Computed values

| formula | symmetry | case | theory | remark | result |
|---|---|---|---|---|---|
| CsLiTeO4 | I-4 | (100) surface, 15.1 Å film | SevenNet-0+D3(BJ) (machine-learned potential) | - | surface energy 0.38 J/m² |
| LiAgGa2Te4 | I-4, no. 82 | manganese atom occupying a silver lattice site, on 1 of 4 sublattice sites | AM05 | - | net spin moment of the cell 4.076 μB; largest spin moment on one atom 4.062 μB |
| AlBN2 | P3m1, no. 156 | neutral nitrogen vacancy (next to 1 B), biaxially strained by -1% in the (0001) plane, cell of 36 atoms | LDA | - | net spin moment of the cell 1 μB; largest spin moment on one atom 0.154 μB |
| SnCdSe2 | P4/mmm, no. 123 | indium atom occupying a cadmium lattice site, on 1 of 8 sublattice sites | r2SCAN | - | substitution energy 0.09 eV |
| Re7B3 | P63mc, no. 186 | neutral oxygen in an interstitial position, 40-atom simulation cell | r2SCAN | - | largest shift of a host atom 0.315 Å |
| Cu3Ge (copper germanide) | P-6m2, no. 187 | iron atom occupying a copper lattice site (next to 12 Cu), dopant: Fe, 16.7% | PBEsol | - | density of states within about 0.4 eV of the Fermi level 0.472 states/eV per atom; spin polarisation near the Fermi level -29.70 %; net spin moment of the cell 2.782 μB; largest spin moment on one atom 2.664 μB |
| Sc2Ni2In | P4/mbm | (100) surface, 7.1 Å film | PBEsol | - | mean distance to the nearest neighbour 2.547 Å; distance between the film's outermost nuclei 5.634 Å; shortest distance between two atoms 2.494 Å |
| BiSb3PO4Cl | Cm, no. 8 | - | MACE-MPA-0 (machine-learned potential) | - | volume 19.3 Å³ per atom |
| GaAlP2 | P3m1, no. 156 | neutral aluminum vacancy (site 2 of 3), relative to the pure elements, supercell of 36 atoms | MACE-MPA-0+D3(BJ) (machine-learned potential) | - | defect formation energy 4.09 eV |
| Mn2SiGe | P21, no. 4 | (100) surface plane, 13.7-Å-thick slab | PBE | - | density of states within about 0.2 eV of the Fermi level 0.615 states/eV per atom; spin polarisation near the Fermi level -31.70 %; largest spin moment on one atom 2.803 μB |
| Mo3ReS5Te3 | Pm, no. 6 | - | r2SCAN | doubtful: it includes the strain energy of another functional's geometry | energy of formation -0.52 eV per atom |
| HfSiC2 | R3m | (11-20) surface, 8.2 Å film | PBEsol | - | mean distance to the nearest neighbour 1.928 Å; distance between the film's outermost nuclei 6.897 Å; shortest distance between two atoms 1.810 Å |